{"formula": "Tl2PdCl3Br", "sg": "Amm2, orthorhombic", "case": "point defect Te_{Br}, 1 of 4 replaced", "xc": "PBEsol", "substitution energy [eV]": 1.87}
{"formula": "Mg5Hf3", "sg": "P4/mmm, tetragonal", "case": "point defect Pb_{Mg} (site 3 of 3), 1 of 20 replaced", "xc": "r2SCAN", "remark": "doubtful", "substitution energy [eV]": -0.28}
{"formula": "hcp Al", "case": "point defect Sn_{Al}, 1 of 48 replaced", "xc": "mBEEF", "remark": "doubtful: it includes the strain energy of another functional's geometry", "substitution energy [eV]": 0.71}
{"formula": "Ga4NPAs2", "sg": "Pmm2", "case": "C substituting for N, 1 in 4", "xc": "PBEsol", "substitution energy [eV]": 1.81}
{"formula": "Sc5CCl8", "sg": "C2/m", "case": "I substituting for Cl (site 2 of 4), 1 in 16", "xc": "mBEEF", "remark": "doubtful: it includes the strain energy of another functional's geometry", "substitution energy [eV]": 1.66}
{"formula": "MgZrAu6", "sg": "C2/m, monoclinic", "case": "point defect Ta_{Zr}, 1 of 4 replaced", "xc": "PBEsol", "substitution energy [eV]": 1.86}
{"formula": "Zr2TiC", "sg": "P-6m2, hexagonal", "case": "point defect P_{C}, 1 of 8 replaced", "xc": "MS-B86bl", "remark": "doubtful: it includes the strain energy of another functional's geometry", "substitution energy [eV]": 0.24}
{"formula": "Ba2TiNbO6", "sg": "Fm-3m, cubic", "case": "point defect Pt_{Ti}, 1 of 4 replaced", "xc": "PET-OMat-S (machine-learned potential)", "substitution energy [eV]": 7.65}
{"formula": "La2Pd4BiSb3", "sg": "P-4m2, tetragonal", "case": "point defect Cu_{Pd} (site 2 of 3), 1 of 16 replaced", "xc": "HSE06", "remark": "doubtful: it includes the strain energy of another functional's geometry", "substitution energy [eV]": 0.97}
{"formula": "La2MnIr3", "sg": "R-3m, rhombohedral", "case": "point defect Ru_{Ir}, 1 of 12 replaced", "xc": "r2SCAN", "substitution energy [eV]": 1.03}
{"formula": "TiSiC2", "sg": "P6_3mc, hexagonal", "case": "point defect Sb_{Si}, 1 of 8 replaced", "xc": "PET-MAD-S 1.6 (machine-learned potential)", "substitution energy [eV]": 2.43}
{"formula": "ordered In0.375Ga0.625Se0.625S0.375", "sg": "P3m1, trigonal", "case": "point defect P_{Se} (site 5 of 5), 1 of 15 replaced", "xc": "r²SCAN+D3(BJ)", "substitution energy [eV]": 2.14}
{"formula": "CaZn11", "sg": "I41/amd", "case": "Hg substituting for Zn (site 3 of 3), 1 in 22", "xc": "r2SCAN", "substitution energy [eV]": 0.45}
{"formula": "SrCa5O6", "sg": "C2/m, monoclinic", "case": "point defect Na_{Ca} (site 1 of 3), 1 of 15 replaced", "xc": "PBEsol", "substitution energy [eV]": 4.55}
{"formula": "SrLaAsSe", "sg": "R3m, rhombohedral", "case": "point defect Br_{Se}, 1 of 7 replaced", "xc": "rSCAN", "remark": "doubtful: it includes the strain energy of another functional's geometry", "substitution energy [eV]": 0.44}
{"formula": "Na2TlInS4", "sg": "P2/m, monoclinic", "case": "point defect As_{S} (next to 2 In, 3 Na and 1 Tl), 1 of 16 replaced", "xc": "HSE06", "substitution energy [eV]": 2.62}
{"formula": "CrO2F2", "sg": "P2_1/c, monoclinic", "case": "vanadium substitutional on Cr, 1 of 8 replaced", "xc": "r2SCAN", "remark": "doubtful: it includes the strain energy of another functional's geometry", "substitution energy [eV]": -0.75}
{"formula": "Ba2CdH6", "sg": "I4/mmm, tetragonal", "case": "point defect Zn_{Cd}, 1 of 5 replaced", "xc": "HSE06", "remark": "doubtful: it includes the strain energy of another functional's geometry", "substitution energy [eV]": -0.47}
{"formula": "YScRhNi", "sg": "F-43m", "case": "Nb substituting for Sc, 1 in 8", "xc": "HSE06", "substitution energy [eV]": 1.68}
{"formula": "V3Co", "sg": "Pm-3n, cubic", "case": "point defect Ru_{V}, 1 of 24 replaced", "xc": "SevenNet-l3i5 (machine-learned potential)", "substitution energy [eV]": -0.24}
{"formula": "Li2LaAlO4", "sg": "I-42m", "case": "Mg substituting for Li, 1 in 8", "xc": "SevenNet-l3i5 (machine-learned potential)", "remark": "doubtful: it relaxed to a cell whose proportions differ from the given one's by over 8%", "substitution energy [eV]": 1.68}
{"formula": "Rb2AcLaSe4", "sg": "P2/m, monoclinic", "case": "point defect Ba_{La}, 1 of 4 replaced", "xc": "PET-OMat-S (machine-learned potential)", "substitution energy [eV]": 1.39}
{"formula": "HfGeO4", "sg": "P-42_1m, tetragonal", "case": "point defect Ga_{Ge}, 1 of 4 replaced", "xc": "HSE06", "substitution energy [eV]": 1.89}
{"formula": "Ba3SiO5", "sg": "I4/mcm", "case": "Au substituting for Si, 1 in 4", "xc": "r²SCAN+D4", "substitution energy [eV]": 11.73}
{"formula": "SrY2O4", "sg": "Cmcm", "case": "Ba substituting for Sr, 1 in 4", "xc": "r²SCAN+D3(BJ)", "remark": "doubtful: it includes the strain energy of another functional's geometry", "substitution energy [eV]": 0.50}
{"formula": "CaZr3N4", "sg": "P6_3/mmc, hexagonal", "case": "point defect Hf_{Zr} (site 2 of 2), 1 of 18 replaced", "xc": "HSE06", "substitution energy [eV]": -0.07}
{"formula": "Ta2Mn3Ge", "sg": "R-3m", "case": "Mo substituting for Ta, 1 in 8", "xc": "optB86b-vdW", "remark": "doubtful: it includes the strain energy of another functional's geometry", "substitution energy [eV]": 0.54}
{"formula": "Fr2Pd3Te4", "sg": "Fmmm, orthorhombic", "case": "point defect Ba_{Fr}, 1 of 8 replaced", "xc": "PBEsol", "substitution energy [eV]": -0.49}
{"formula": "V12AuSi3", "sg": "Pmmm, orthorhombic", "case": "point defect Ta_{V} (site 4 of 5), 1 of 24 replaced", "xc": "PBEsol", "substitution energy [eV]": 0.37}
{"formula": "D03-ordered Fe3Al", "case": "point defect Ag_{Fe} (next to 8 Fe), 1 of 24 replaced", "xc": "PBEsol", "substitution energy [eV]": 1.67}
{"formula": "AgCd2AlS4", "sg": "I-42m, tetragonal", "case": "point defect Hg_{Al}, 1 of 4 replaced", "xc": "vdW-DF2", "remark": "doubtful: it includes the strain energy of another functional's geometry", "substitution energy [eV]": 4.64}
{"formula": "Co3ZnC", "sg": "R-3m, rhombohedral", "case": "point defect Mg_{Zn}, 1 of 7 replaced", "xc": "MACE-MPA-0 (machine-learned potential)", "substitution energy [eV]": -0.33}